Calculated properties

zinc-blende GaP [F-43m], Cd on Ga's site next to Mg on Ga's site, in its lowest form at each charge / DFT-r2SCAN (remark: not checked against measurements) / minimum principal component of the elastic dipole tensor for q = 0 (positive = expansive): -0.4 eV / intermediate eigenvalue of the elastic dipole tensor in charge state 0 (positive for lattice expansion): 12.1 eV / largest principal value of the elastic dipole tensor in charge state 0 (positive for lattice expansion): 14.4 eV
the reaction Ir(CH3C(O)CHC(CH2)O)(acac)* → Ir(acac)* + CH3C(O)CHC(CH2)O* on Si-terminated IrSi(011) (axes b < a < c), acac: acetylacetonate / rev-vdW-DF2 (remark: the barrier may be far too high, as the path may not begin at the reactant's lowest pose) / length of the breaking Ir-O bond in the transition state: 2.89 angstrom / rigid-slab imaginary frequency at the first-order saddle point, given as a positive number: 86 cm^-1 / total net Bader charge of the adsorbed species in the TS geometry: -2.59 e
a-InGaZnO₄ with 6.9 surface OH sites per nm², band of the O-H stretch of weakly hydrogen-bonded OH bonded to Ga and In (one mode per cell) at the reacting site after the step O-H* + Si(OEt)4 → O-Si(OEt)3* + EtOH, slab model with a cell area of 1.2 nm² / DFT-PBEsol (remark: not checked against measurements; one small patch, and a learned potential made the glass; the product may have lower forms) / IR intensity per cell with the field normal to the surface: 26 km/mol
elementary step SiH₂I₂* → SiH₂I* + I* on the Si termination of tetragonal WSi₂(112) at 8.0 nm⁻² Cl precoverage, periodic surface cell of 1.24 square nanometres / harmonic transition-state theory on rev-vdW-DF2 (remark: this method missed its lab check on clean surfaces' barriers; the surface itself rearranges; the layer rearranges into a lower form than its reference; the layer has a lower arrangement that the search missed; counts from the reactant's rearranged layer; the top may be too high, as its layer is in a higher form than the reactant's; may include a further rebuilding of the surface; no saddle, and the path may rise further) / log10(kf/s⁻¹) at 200 °C: -14.3 / log10(kf/s⁻¹) at 300 °C: -9.7 / log10(kf/s⁻¹) at 400 °C: -6.4
Y₂Si₂O₇ glass, one Ar atom, most stable site in a single supercell, center 2.56 Å from the nearest unperturbed host atom, shortest guest–host distance d(Ar–O) = 2.74 Å / PBE0-D3(BJ) on r²SCAN+rVV10 geometries (remark: not checked against measurements; a learned potential made the glass) / solution energy E_sol (gas-phase reference, negative = bound): 0.36 eV
gaseous GeCl3(O2CH), name: trichloro(formato)germane / binary-encounter-Bethe (BEB) theory on Hartree-Fock orbitals with an ωB97M-V threshold (remark: this method missed its lab check) / maximum total electron ionization cross section σ_max: 15.2 Å²
Si₄O₅N₂-covered Si(001), Si atom (bonded to 1 O at 1.59 Å and 3 Si at 2.35 to 2.36 Å; bonded to the added O; 0.9 Å into the Si from the interface) at a Si dangling bond (backed by three Si, a model of the Pb1 centre) with added O (charge -1; 0.2 Å into the Si from the interface) in a stack / r²SCAN ΔSCF on HSE06 geometries (remark: atoms' shifts narrowly missed their lab check; one small model of the interface; the frozen core made Si's shifts 12% too large in test molecules) / Si 2p core-level shift relative to the mean binding energy inside defect-free Si: 0.04 eV
a 3-atom Rh cluster on monolayer 1T-PtSe2, lowest form found, unreacted with the surface / rev-vdW-DF2 (remark: the same calculation in r2SCAN+rVV10 missed its lab check; rests on an intact structure that is metastable against reacting with the surface; the flat form isn't level) / −E_form per atom of the adsorbed cluster, relative to isolated adatoms (positive = stable): 0.37 eV
Al-terminated Al₃Ti(110) slab with Zr substituted at one Al site 4.0 Å below the surface / rev-vdW-DF2 (remark: this method missed its lab check on pure metals) / formation energy of substitutional Zr on the Al site (referenced to the elemental solids): 0.42 eV
baddeleyite-type hafnia, hafnium-site calcium next to interstitial hydrogen (Ca_Hf–Hᵢ), charge 0, spin 1/2, about C1 symmetry, nucleus: Hf with 7 O at 2.07 to 2.16 Å, 2.07 Å from the atom with the most spin / PBEsol on HSE06 geometries (remark: this charge is never the stable one) / site spin magnetisation (Voronoi-cell integration): -0.012 electrons
the gas-phase silylation CoCl2 + Si2H6 → Co(SiH3)Cl + SiH3Cl / transition-state theory with Eckart tunneling on r²SCAN-D4//ωB97X-D3(BJ) (remark: not checked against measurements) / log10 k at 100 °C (high-pressure limit, k in cm³ molecule⁻¹ s⁻¹): -19.9 / log10 k at 200 °C (high-pressure limit, k in cm³ molecule⁻¹ s⁻¹): -18.5 / log10 k at 300 °C (high-pressure limit, k in cm³ molecule⁻¹ s⁻¹): -17.6 / log10 k at 400 °C (high-pressure limit, k in cm³ molecule⁻¹ s⁻¹): -16.9
H₃PO₄-induced splitting of SiF₃-OSi(OH)₃ (SiO₂ model cluster) at its Si–O bond under aqueous conditions, 4 added explicit waters, c(etchant) = 1 mol/L, along the associative path / ωB97M-V/SMD//B3LYP-D4 (remark: this method missed its lab check; the change with temperature is unreliable; the vibrations don't confirm a saddle) / effective activation Gibbs energy at 80 °C (maximum rise above the lowest preceding minimum, reactants included): 54.3 kJ mol⁻¹ / common logarithm of the transition-state theory (TST) rate per bond per second in 1 molar etchant at 80 °C: 4.8 / effective activation Gibbs energy at 160 °C (maximum rise above the lowest preceding minimum, reactants included): 73.9 kJ mol⁻¹ / common logarithm of the transition-state theory (TST) rate per bond per second in 1 molar etchant at 160 °C: 4.0
fluorinated wz-ZnO(101̄0), 11.9 F/nm², etch step HF(g) → F (on 3 Zn) + H (on 1 O), with the surface's O-Zn parted (HF splitting its H-F bond, starting over Zn and O), lateral cell size: 1.34 nm² / r²SCAN+rVV10 (remark: the saddle covers only a later part of the step; the surface is metastable, as it has a lower form) / zero-point correction to the activation barrier (from the start of the path): 0.01 eV / ZPE(TS) − ZPE(separated reactants): 0.08 eV
alpha-tin monoxide [#129], oxygen-site fluorine next to a missing tin atom (FO–VSn), in the q = -1 charge state / DFT-r2SCAN (remark: such values missed their lab check, which had only other elements) / Sn 3d binding energy shift from the defect-free crystal in the initial-state approximation, for one atom 4.7 Å from the defect centre (lower value of 2 site types at this distance): -0.42 eV / initial-state Sn 3d core-level shift (CLS, binding-energy scale) from pristine bulk for one atom in the shell 4.7 Å from the defect center, higher in value of the shell's 2 site classes: -0.12 eV
aqueous cleavage of the Sn-O bond of Sn(CH3)2(OH)-OSn(OH)2CH3 (a cluster model of a tin-oxo resist) by H2O2 (keeping its O-O bond), 3 additional explicit water molecules, 1 M etchant, pathway in which the metal first binds the incoming group / ωB97M-V/SMD//B3LYP-D4 (remark: this method missed its lab check; rough, as its top isn't a saddle; the metal has fewer neighbors than in many solids, so may react far more easily than its film; the metal may hold too few waters; ωB97M-V's barriers on metals are below measured ones; forms with a further bridge, which can be much lower, were left out) / effective activation Gibbs energy at 25 °C (maximum rise above the lowest preceding minimum, reactants included): 22.0 kJ mol⁻¹ / common logarithm of the transition-state theory (TST) rate per bond per second in 1 molar etchant at 25 °C: 8.9
Cl atom replacing Mo at the coincident-lattice interface between tetragonal MoSi₂(110) and the (001) face of TiN, 1 solute per 1.06 nm², 6:12 surface unit cell match, twist angle 1.7°, TiN strain 2.7% and -3.8% / DFT-r2SCAN (remark: not checked against measurements; an idealized interface, with no sites tried inside the TiN; a lower, rearranged form on a fracture surface isn't counted) / bulk-to-free-surface segregation energy of a substitutional solute, bulk MoSi₂ to MoSi₂ fracture surface (negative ⇒ segregation favoured): -6.70 eV
Cu (copper) [#225], randomly placed Ru atoms on Cu sites, 12.0 defects per 100 lattice sites / DFT-PBEsol / smallest nearest-neighbour separation between ruthenium atoms: 2.39 angstrom / shortest Ru–Cu distance: 2.50 angstrom / smallest nearest-neighbour separation between copper atoms: 2.46 angstrom
wurtzite aluminum nitride [#186], aluminum-site titanium next to interstitial hydrogen (Ti_Al–Hᵢ), net magnetization 1 μB (q = +1), 0 μB (q = 0), metastable geometry for q = +1 / DFT-HSE06 (remark: one charge is never the lowest (negative U)) / configuration coordinate displacement ΔQ for the +1/0 transition: 1.28 amu^½ Å / largest single-atom relaxation between charge states +1 and 0: 0.25 angstrom
dissociation of adsorbed SiH₄ into SiH₃* and H* on Si-terminated NbSi₂(101̄2) bearing 3.9 N(CH₃)₂ per nm², periodic surface cell of 1.53 square nanometres / harmonic transition-state theory on r²SCAN+rVV10//rev-vdW-DF2 (remark: the same calculation in rev-vdW-DF2 missed its lab check on clean surfaces' barriers; the layer rearranges into a higher form than its reference, and a lower one may exist; any barrier to entering the layer is left out) / log₁₀ of the reaction probability per gas-surface collision at 300 °C, without blocking by the layer: -0.4
individual Ni adatom at the Zr(0001) B-step with triangular microfacets / transition-state theory on r²SCAN+rVV10 with PBEsol's prefactor (remark: this method missed its lab check on barriers; the adatom is metastable, as it's lower once it enters or rearranges the surface; the slab's magnetism may be an artefact) / Γ_hop per path for step descent at 25 °C: 5.8e-11 s⁻¹ / Γ_hop per path for step descent at 100 °C: 2.1e-06 s⁻¹ / Γ_hop per path for step descent at 250 °C: 0.35 s⁻¹ / Γ_hop per path for step descent at 400 °C: 270 s⁻¹
F-terminated Si(110) (one F per surface Si atom), etch step (*Si)(*SiF)SiF2 + F(g) → (*Si)SiF3 + *SiF• (F• breaking the Si-Si chain bond; once the site has reacted with 1 F2), lateral cell size: 1.25 nm² / r²SCAN+rVV10 / ΔE_ZPE for forming the product from the separated reactants: 0.07 eV
wurtzite gallium nitride, gallium-site lithium next to gallium-site manganese (LiGa–MnGa), most stable configuration of each charge state / DD-r²SCAN (remark: not checked against measurements) / min eig(Pij), elastic dipole tensor, q = -2, EF − E_VBM = 0 (positive for expansion): 1.6 eV / second-largest principal value of the elastic dipole tensor Pij at q = -2 with the Fermi level at the valence band edge (positive sign for expansion): 4.9 eV / maximum principal elastic dipole, charge -2, EF − E_VBM = 0 (positive for expansion): 7.6 eV
bare monoclinic ZrO2(-111), O atom (bonded to C) of intact adsorbed CO, coverage 0.75 per nm² / HSE06 ΔSCF on r²SCAN+rVV10 geometries (remark: not checked against measurements; less sure, as electrons probably drifted into a level that the hole pulls down) / chemical shift ΔEb of the oxygen 1s binding energy relative to oxygen bonded to carbon in CO vapour: -1.65 eV
amorphous Ga-Zn-O with Ga:Zn = 5:1, Ga atom (bonded to 4 O; 3.51 Å from the defect) at an O vacancy with one H 2.2 Å away (charge -1; as H on metal; the missing O was bonded to 2 Ga and 1 Zn; the metals nearest to the vacant site are Ga at 1.4 Å, Ga at 1.6 Å, Zn at 2.4 Å, Ga at 2.7 Å and Zn at 3.1 Å) / DFT-r2SCAN (remark: not checked against measurements; a learned potential made the glass; metals trap two of the electrons; without the cell's charged background, about 0.2 eV higher per unit of positive charge; with the core hole its sign may differ) / initial-state contribution to the Ga 1s binding energy shift from the average over Ga atoms in the defect-free film: -0.05 eV / initial-state Ga 1s core-level binding energy shift relative to the same atom in the defect-free structure: -0.16 eV
gas-phase abstraction TS connecting the reactants WOF₄ + SiH₃ to the products WOF₃ + SiH₃F, via the spin-doublet route / ωB97X-D3(BJ) / magnitude of the imaginary vibrational frequency: 200 cm^-1 / length of the extra tungsten-silicon bond connecting the two reaction partners: 2.79 angstrom / order of the additional tungsten-silicon bond between the two reacting species from Mayer analysis: 0.43 / Hirshfeld charge of the first reactant fragment: -0.12 e / net spin population on the first reactant fragment: 0.53
amorphous Ga-Zn oxide (Ga:Zn = 1:1), Ga atom (bonded to 4 O; 3.25 Å from the defect) at interstitial H (charge -1; as H on metal; nearest metals Zn at 1.6 Å, Zn at 1.7 Å, Ga at 2.8 Å, Ga at 3.3 Å and Zn at 3.4 Å) / DFT-r2SCAN (remark: such values missed their lab check; a learned potential made the glass; usually not the lowest form at this charge; includes a lasting rearrangement of the glass) / nuclear quadrupole coupling constant C_Q of ⁷¹Ga: 12.7 MHz / quadrupole asymmetry parameter η: 0.41
β-gallium(III) oxide, gallium-site calcium next to interstitial lithium (Ca_Ga–Liᵢ), charge +1, spin 1/2, on the Ga site with 6 O at a mean 2.00 Å, about C1 symmetry, nucleus: Ga with 4 O at 1.80 to 1.91 Å, 1.91 Å from the atom with the most spin / DD-PBE0 on HSE06 geometries (remark: the isotropic part lacks core polarization) / A_iso(⁶⁹Ga): -71.4 MHz / anisotropic part (A∥ − a_iso)/2 of the ⁶⁹Ga hyperfine interaction: 1.90 MHz
monoclinic (P21/c) HfO2 with Gd on 6.25% of the cation sites and compensating vacancies on 1.56% of the O sites, clamped to the polar phase's (001) plane at +1% biaxial strain, in its own lowest orientation, one quasi-random Hf30Gd2O63 cell / HSE06 on r²SCAN+rVV10 geometries (remark: not checked against measurements; 4f levels left out) / HOMO energy relative to the polar Pca2_1 film, anion-aligned: -0.04 eV / conduction band minimum relative to that of the polar Pca21 film (aligned at the anions): 0.53 eV
ZrO₂:Zn (Pca2₁, 3.12% cation-site substitution, 1.56% of O sites vacant for charge balance), film orientation (001), +2% biaxial strain, Zr₃₁ZnO₆₃ simulation cell, one quasi-random structure / r²SCAN+rVV10 / effective coordination number of Zn: 5.0 / average bond length of Zn: 2.083 angstrom / effective coordination number of Zr: 6.5 / average bond length of Zr: 2.151 angstrom / effective coordination number of O: 3.3 / average bond length of O: 2.150 angstrom
V_Ga near the interface of pseudomorphic Al₀.₅Ga₀.₅N on GaN(0001), 6.0 Å into the Al₀.₅Ga₀.₅N from interface 2, the N-face (0001̄) of GaN against Al₀.₅Ga₀.₅N, site bonded to 4 N / DFT-HSE06 (remark: one site in one model; this method missed its lab check) / a_iso (14N, atom with the most spin, q = 0): 10.4 MHz
ordered Hf₀.₅Zr₀.₅O₂ [#7], hafnium-site tungsten next to interstitial hydrogen (W_Hf–Hᵢ), net magnetization 2 μB (q = -1), 1 μB (q = -2), metastable geometry for q = -1 / DFT-r2SCAN / configuration coordinate displacement ΔQ for the -1/-2 transition: 4.17 amu^½ Å / largest single-atom relaxation between charge states -1 and -2: 0.45 angstrom
Ta at the Σ17 [001] (530) STGB in Mo (bcc), substitutional at Mo site, 1.15 solute atoms/nm² / DFT-r2SCAN / d_min(Ta-Mo): 2.72 angstrom / net atomic charge of the Ta solute from Bader analysis: 0.68 e / increase in normal expansion over the pure, solute-free grain boundary: 0.02 angstrom